r2SCAN on PBEsol geometries run on IrAl intermetallic in Pm-3m, Cl randomly substituted for Ir, c = 2.8/100 per lattice site, or 6% relative to Ir sites only (remark: many defects may have changed form on relaxing) finished: N(EF) = 0.15 states/(eV atom)
RPBE on rescaled r2SCAN geometries run on Mo2N in I41/amd, free-standing 0.57 nm diameter [100] nanowire, 9 atoms per repeat, as Mo6N3 (remark: partly reconstructed from the ideal cut) finished: broadened density of states at the Fermi level (EF in the band gap) = 0.0679 states/(eV atom)
PBEsol on rescaled r2SCAN geometries run on Ag in Fm-3m, freestanding [100]-oriented nanowire, 1.06 nm in diameter,, periodic cell containing 21 atoms finished: N(EF) = 0.305 states/(eV atom)
PBEsol + non-self-consistent spin-orbit coupling on rescaled r2SCAN geometries run on MoP in P-6m2, free-standing 1.78 nm thick (11-20) film, 11 atomic layers (remark: functionals differ widely on its moments) finished: N(EF) = 0.786 states/(eV atom)
PBEsol + non-self-consistent spin-orbit coupling on rescaled r2SCAN geometries run on molybdenum silicide (MoSi2) in I4/mmm, freestanding [100]-oriented nanowire, 0.56 nm in diameter,, 6-atom Mo2Si4 repeat unit (remark: partly reconstructed from the ideal cut) finished: N(EF) = 0.315 states/(eV atom)
LDA on PBEsol geometries run on amorphous Ta54Si36C10, melt-quenched (remark: a learned potential made the glass) finished: DOS at the Fermi level = 0.47 states/(eV atom)
r2SCAN run on Rh in Fm-3m, unsupported (110) film with a thickness of 0.67 nm, made, 5 monolayers (remark: magnetic here, unlike the bulk, perhaps spuriously; functionals differ widely on its moments) finished: N(EF) = 1.24 states/(eV atom)
r2SCAN run on PtAl intermetallic in P213, freestanding [110]-oriented nanowire, 0.95 nm in diameter,, 34-atom Al17Pt17 repeat unit (remark: partly reconstructed from the ideal cut) finished: N(EF) = 0.231 states/(eV atom)
PBEsol run on nickel silicide (NiSi2) in Fm-3m, randomly distributed Si vacancies, c = 12.1/100 per lattice site, or 18% relative to Si sites only (remark: not fully relaxed) finished: N(EF) = 0.31 states/(eV atom)
PBEsol run on W in Im-3m, randomly placed interstitial N atoms, 3.0 per 100 lattice sites finished: N(EF) = 0.50 states/(eV atom)
r2SCAN on PBEsol geometries run on CuAl intermetallic in C2/m, Cu randomly substituted for Al, c = 12.0/100 per lattice site, or 24% relative to Al sites only (remark: a cell changed shape, which a film might not allow) finished: N(EF) = 0.25 states/(eV atom)
PBEsol + non-self-consistent spin-orbit coupling on rescaled r2SCAN geometries run on Nb in Im-3m, freestanding [110]-oriented nanowire, 0.83 nm in diameter,, periodic cell containing 14 atoms (remark: functionals differ widely on its moments; run without spin, though it may be magnetic) finished: N(EF) = 1.49 states/(eV atom)
PBEsol run on RhAl intermetallic in Pm-3m, randomly distributed H interstitials, c = 6.1/100 per lattice site finished: N(EF) = 0.37 states/(eV atom)
RPBE on rescaled r2SCAN geometries run on TiAl in P4/mmm, free-standing 0.61 nm thick (001) film, indices of the four-atom cell, 3 atomic layers, both faces Al-terminated finished: N(EF) = 0.500 states/(eV atom)
PBEsol run on Re2Al intermetallic in I4/mmm, Re randomly substituted for Al, c = 6.2/100 per lattice site, or 19% relative to Al sites only finished: N(EF) = 0.45 states/(eV atom)
PBEsol + non-self-consistent spin-orbit coupling on rescaled r2SCAN geometries run on Ru in P63/mmc, free-standing 0.94 nm diameter [10-10] nanowire, 24 atoms per repeat (remark: functionals differ widely on its moments) finished: N(EF) = 1.75 states/(eV atom)
PBEsol run on tungsten silicide (WSi2) in I4/mmm, W randomly substituted for Si, c = 12.2/100 per lattice site, or 18% relative to Si sites only (remark: a cell changed shape, which a film might not allow) finished: N(EF) = 0.34 states/(eV atom)
r2SCAN on PBEsol geometries run on TiSi2 in Cmcm, randomly placed Si atoms on Ti sites, 6.1 per 100 lattice sites, or 18% of the Ti sites (remark: many defects may have changed form on relaxing) finished: N(EF) = 0.28 states/(eV atom)
PBEsol + non-self-consistent spin-orbit coupling on rescaled r2SCAN geometries run on Ir in Fm-3m, unsupported (100) film with a thickness of 0.77 nm, made, slab of 4 atomic layers, ordered F adlayer (6.7 atoms/nm²) on the top surface finished: density of states at the Fermi energy per conductor atom = 1.27 states/(eV atom)
LDA on PBEsol geometries run on iridium silicide (IrSi) in Pnma, randomly distributed O interstitials, c = 6.0/100 per lattice site finished: N(EF) = 0.31 states/(eV atom)
PBEsol run on vanadium silicide (V3Si) in Pm-3n, antisite mixing between the sublattices, LRO parameter 0.75, ordered = 1, random = 0 finished: N(EF) = 1.0 states/(eV atom), ΔE per atom with respect to the ideal crystal = 0.084 eV per atom
PBEsol + non-self-consistent spin-orbit coupling on rescaled r2SCAN geometries run on Os in P63/mmc, free-standing 4.97 nm thick (0001) film, 23 atomic layers finished: N(EF) = 0.670 states/(eV atom)
LDA on PBEsol geometries run on Ta in Im-3m, Si randomly substituted for Ta, c = 12.0/100 per lattice site finished: N(EF) = 0.93 states/(eV atom)
r2SCAN on PBEsol geometries run on Al in Fm-3m, Si randomly substituted for Al, c = 5.8/100 per lattice site finished: N(EF) = 0.38 states/(eV atom)
PBEsol on rescaled r2SCAN geometries run on Au in Fm-3m, free-standing 0.99 nm diameter [111] nanowire, 31 atoms per repeat finished: N(EF) = 0.415 states/(eV atom)
RPBE on rescaled r2SCAN geometries run on nickel silicide (NiSi) in Pnma, freestanding [001]-oriented nanowire, 1.26 nm in diameter,, 58-atom Ni29Si29 repeat unit (remark: partly reconstructed from the ideal cut) finished: N(EF) = 0.431 states/(eV atom)
PBEsol on rescaled r2SCAN geometries run on tungsten carbide (WC) in P-6m2, unsupported (0001) film with a thickness of 4.97 nm, made, 35 atomic planes thick, tungsten outermost on each side finished: N(EF) = 0.157 states/(eV atom)
PBEsol on rescaled r2SCAN geometries run on Mo3Si in Pm-3n, free-standing 0.46 nm thick (111) film, 7 atomic layers, both faces Si-terminated finished: N(EF) = 1.03 states/(eV atom)
PBEsol run on Pt2Al3 intermetallic in P-3m1, randomly distributed Al vacancies, c = 6.0/100 per lattice site, or 10% relative to Al sites only finished: N(EF) = 0.29 states/(eV atom)
PBEsol run on RuSi in Pm-3m, randomly placed Si atoms on Ru sites, 6.1 per 100 lattice sites, or 12% of the Ru sites (remark: many defects may have changed form on relaxing; not fully relaxed) finished: N(EF) = 0.23 states/(eV atom)
r2SCAN on PBEsol geometries run on Al3Sc intermetallic in Pm-3m, Sc randomly substituted for Al, c = 2.9/100 per lattice site, or 4% relative to Al sites only finished: N(EF) = 0.37 states/(eV atom)
r2SCAN on PBEsol geometries run on tungsten nitride (W2N) in I41/amd, randomly distributed N vacancies, c = 3.1/100 per lattice site, or 9% relative to N sites only finished: N(EF) = 0.49 states/(eV atom)